First-principles data

| formula | case | method | remark | result |
|---|---|---|---|---|
| CH3* ⟶ CH2* + H* on a 15.8 nm⁻² Si-precovered, Si-terminated PtSi(011) surface (b < a < c) | 1.58 nm² cell | rev-vdW-DF2 | this method missed its lab check on clean surfaces' barriers; the surface itself rearranges; the layer rearranges into a lower form than its reference; an adsorbed state may be short-lived; the barrier may be too high, as the path starts above the reactants' lowest state; the search may have missed a lower arrangement of the layer | reverse activation barrier from the separately adsorbed products 2.09 eV |
| reaction Rh(hfac)(CO)2* → Rh(CO)2* + hfac* on Rh(111) precovered with 2.5 I per nm² | 1.57 nm² cell, hfac: hexafluoroacetylacetonate | r²SCAN+rVV10//rev-vdW-DF2 | the same calculation in rev-vdW-DF2 missed its lab check on clean surfaces' barriers; a ligand is bound by another atom than usual; the barrier may be too high, as the path starts above the reactants' lowest state; the slab's lower magnetic state isn't used | reverse activation barrier from the separately adsorbed products 1.26 eV |
| the reaction SiH4* + F* → SiH3* + HF* on Si-terminated IrSi(011) (axes b < a < c) precovered with 5.1 F per nm² | 1.57 nm² cell | rev-vdW-DF2 | this method missed its lab check on clean surfaces' barriers; the barrier may be too high, as the path starts above the reactants' lowest state; DFT didn't follow the whole path | reverse activation barrier from the separately adsorbed products 2.20 eV |
| the reaction MoOBr* → MoBr* + O* on Si-terminated Mo3Si(110) precovered with 8.9 O per nm² | 1.35 nm² cell | optB88-vdW//rev-vdW-DF2 | the same calculation in rev-vdW-DF2 missed its lab check on clean surfaces' barriers; the surface itself rearranges; the layer rearranges into a lower form than its reference; the layer has a lower arrangement that the search missed; the layer rearranges into a higher form than its reference, and a lower one may exist | reverse activation barrier from the separately adsorbed products 1.05 eV |
| SiH2Cl2(ads) → SiHCl2(ads) + H(ads) over EtCp-precovered (1.9 per nm²) Co/Si-terminated CoSi(100) | 1.56 nm² cell | rev-vdW-DF2 | this method missed its lab check on clean surfaces' barriers | reverse activation barrier from the separately adsorbed products 0.05 eV; energy of the transition state relative to the gas-phase reactant -1.54 eV |
| surface reaction AlH(CH3)2* → Al(CH3)2* + H* over Al-terminated RuAl(100) with a preadsorbed ethylcyclopentadienyl density of 2.5 per nm² | 1.61 nm² cell | rev-vdW-DF2 | this method missed its lab check on clean surfaces' barriers; the layer rearranges into a higher form than its reference, and a lower one may exist; an adsorbed state may be short-lived; the search may have missed a lower arrangement of the layer | reverse activation barrier from the separately adsorbed products 0.53 eV |
| AlH(CH3)2* → Al(CH3)2* + H* on Cl-precovered, Al-terminated Al3Ti(110) (10.0 Cl/nm²) | 1.4 nm² cell | RPBE//rev-vdW-DF2 | the surface itself rearranges; the layer rearranges into a lower form than its reference; an adsorbed state may be short-lived; the layer has a lower arrangement that the search missed; the barrier may be far too high, as the path may not begin at the reactant's lowest pose; the saddle has no imaginary mode on a rigid slab; may include a further rebuilding of the surface | reverse activation barrier from the separately adsorbed products 1.02 eV |
| the reaction H2O* → OH* + H* on Ru(0001) precovered with 2.9 CH2CHCH2 per nm² | 1.02 nm² cell | RPBE//rev-vdW-DF2 | - | reverse activation barrier from the separately adsorbed products 0.99 eV |
| MoOCl4(ads) → MoCl4(ads) + O(ads) on Mo(110) at a CO precoverage of 10.7 nm⁻² | 1.12 nm² cell | optB88-vdW//rev-vdW-DF2 | the same calculation in rev-vdW-DF2 missed its lab check on clean surfaces' barriers; it may split as it lands; a ligand has nearly left the adsorbed molecule; the layer rearranges into a higher form than its reference, and a lower one may exist; only an estimate, as no saddle converged | reverse activation barrier from the separately adsorbed products 1.63 eV |
| SiHCl3* → SiHCl2* + Cl* on NbSi2(10-12), Si-terminated, 7.8 CH3 nm⁻² precoverage | 1.53 nm² cell | RPBE//rev-vdW-DF2 | the surface itself rearranges; the barrier may be too high, as the path starts above the reactants' lowest state; the layer rearranges into a higher form than its reference, and a lower one may exist; may include a further rebuilding of the surface; the barrier may be too low, as DFT didn't follow the whole path | reverse activation barrier from the separately adsorbed products 2.23 eV |
| the reaction SiH2I2* → SiH2I* + I* on Ni/Si-terminated NiSi(111) precovered with 2.6 PF3 per nm² | 1.16 nm² cell | rev-vdW-DF2 | this method missed its lab check on clean surfaces' barriers; the layer rearranges into a higher form than its reference, and a lower one may exist | reverse activation barrier from the separately adsorbed products 2.07 eV |